Computed values

Q: What does r²SCAN+D3(BJ) give for Mg4GaPb in P4/mmm?
A: The density of states within about 0.4 eV of the Fermi level is 0.323 states/eV per atom.

Task: estimate the HISS result for a neutral Ge vacancy in CaCoPdGe2 in I-4m2 (25-atom cell).
Answer: density of states within about 0.4 eV of the Fermi level 0.323 states/eV per atom, spin polarisation near the Fermi level 10.13 %, net spin moment of the cell 8.277 μB and largest spin moment on one atom 1.890 μB

Task: estimate the HSE06 result for La2Pd4Al3Si in #115.
Answer: density of states within about 0.4 eV of the Fermi level 0.489 states/eV per atom

Q: What does r2SCAN give for N substituting for C (site 2 of 4) in Ta2TiC3 in Pmmm (16.7% N)?
A: The density of states within about 0.4 eV of the Fermi level is 0.319 states/eV per atom.

Task: estimate the r2SCAN result for a neutral Mo-on-Al antisite in Mo6PtAl in P-4m2 (32-atom cell).
Answer: density of states within about 0.4 eV of the Fermi level 0.721 states/eV per atom

Task: estimate the HSE06 result for TiMo8 in I4/mmm.
Answer: density of states within about 0.4 eV of the Fermi level 0.412 states/eV per atom

Q: What does MGGAC give for Zn4Si3GeAs8 in #5?
A: The density of states within about 0.4 eV of the Fermi level is 0.044 states/eV per atom.

Task: estimate the rMS-RPBEl result for the V_Mg^0 defect (next to 10 Mg and 2 Y) in Mg14YSn in #187 (32 atoms per supercell).
Answer: density of states within about 0.4 eV of the Fermi level 0.520 states/eV per atom

Q: What does N12-SX give for Ta3Ru in #223?
A: The density of states within about 0.4 eV of the Fermi level is 0.430 states/eV per atom.

Q: What does r²SCAN-L give for Ti3Ta2NbRu6 in #139?
A: The density of states within about 0.4 eV of the Fermi level is 1.113 states/eV per atom.

Task: estimate the MS-B86bl result for BaSrPdAg in F-43m.
Answer: density of states within about 0.4 eV of the Fermi level 0.526 states/eV per atom

Q: What does HSE06 give for Sc2Pt3Al in #166?
A: The density of states within about 0.4 eV of the Fermi level is 0.377 states/eV per atom.

Task: estimate the N12 result for HfGaS in #129.
Answer: density of states within about 0.4 eV of the Fermi level 0.367 states/eV per atom

Task: estimate the HSEsol result for NbCr4Ga in #216.
Answer: density of states within about 0.4 eV of the Fermi level 0.360 states/eV per atom

Q: What does LDA give for the Pb_i^0 defect in Pt5PbSi in #123 (28 atoms per supercell)?
A: The density of states within about 0.4 eV of the Fermi level is 0.365 states/eV per atom.

Task: estimate the HSE12s result for P substituting for S (site 7 of 7) in Ta2W2S7Se in Cm (1 in 21).
Answer: density of states within about 0.4 eV of the Fermi level 0.228 states/eV per atom

Task: estimate the r²SCAN+SOC result for the H_i^0 defect in BaSbAs2 in #12 (32 atoms per supercell).
Answer: density of states within about 0.4 eV of the Fermi level 0.235 states/eV per atom

Task: estimate the r2SCAN result for the O_B defect in Fe5Al3B2 in #127 (25% O doping).
Answer: density of states within about 0.4 eV of the Fermi level 0.523 states/eV per atom, spin polarisation near the Fermi level -39.87 %, net spin moment of the cell 17.03 μB and largest spin moment on one atom 2.954 μB

Task: estimate the MS1 result for Cs2TcCl4I2 in #139.
Answer: density of states within about 0.4 eV of the Fermi level 0.884 states/eV per atom

Q: What does HISS give for Co4AsSb3 in Pmm2 (remark: doubtful: the cells may be in different spin or electronic states, so their differences needn't come from the stated change)?
A: The density of states within about 0.4 eV of the Fermi level is 0.433 states/eV per atom.

Q: What does r²SCAN+SOC give for Zr4NiCu in #97?
A: The density of states within about 0.4 eV of the Fermi level is 1.100 states/eV per atom.

Task: estimate the r²SCAN+rVV10 result for a neutral Mn vacancy in MnIr7 in I4/mmm (32-atom cell).
Answer: density of states within about 0.4 eV of the Fermi level 0.963 states/eV per atom, spin polarisation near the Fermi level 8.06 %, net spin moment of the cell 3.653 μB and largest spin moment on one atom 3.764 μB

Task: estimate the vdW-DF2 result for the Fe_Cu defect (site 3 of 6) in AgCu2 in #8 (site fraction 1/24).
Answer: density of states within about 0.4 eV of the Fermi level 0.355 states/eV per atom, spin polarisation near the Fermi level -17.17 %, net spin moment of the cell 2.439 μB and largest spin moment on one atom 2.540 μB

Task: estimate the HSE12s result for the B_C defect in Zr3AlC2 MAX phase (site fraction 1/16).
Answer: density of states within about 0.4 eV of the Fermi level 0.233 states/eV per atom

Q: What does HSE12s give for the N_O defect (site 2 of 4) in InCuGa2O4 in #2 (site fraction 1/16)?
A: The density of states within about 0.4 eV of the Fermi level is 0.085 states/eV per atom.

Q: What does PBEsol give for the V_Ga^0 defect in MgLaGa2Al in #119 (25 atoms per supercell)?
A: The density of states within about 0.4 eV of the Fermi level is 0.391 states/eV per atom.

Q: What does LDA give for the As_Sn^0 defect in Y10Sn3As3 in #189 (32 atoms per supercell)?
A: The density of states within about 0.4 eV of the Fermi level is 0.762 states/eV per atom.

Task: estimate the r2SCAN result for Ti8Al7Ge in #71 (closely spaced dopants).
Answer: density of states within about 0.4 eV of the Fermi level 0.741 states/eV per atom and interaction energy of the pair (negative for attraction) 0.055 eV

Task: estimate the r2SCAN result for CuPtNi2Al4 in #12.
Answer: density of states within about 0.4 eV of the Fermi level 0.328 states/eV per atom

Q: What does r2SCAN give for the Ga_i^0 defect in Ag3Ga2Al6 in #166 (44 atoms per supercell)?
A: The density of states within about 0.4 eV of the Fermi level is 0.324 states/eV per atom.

Q: What does HSE06 give for the Sb_P defect in Ni5InP in #123 (site fraction 1/4)?
A: The density of states within about 0.4 eV of the Fermi level is 0.180 states/eV per atom.

Q: What does HSE06 give for the Cd_Sn defect (5-fold site) in Ca2Pt4AuSn3 in #21 (site fraction 1/9)?
A: The density of states within about 0.4 eV of the Fermi level is 0.328 states/eV per atom.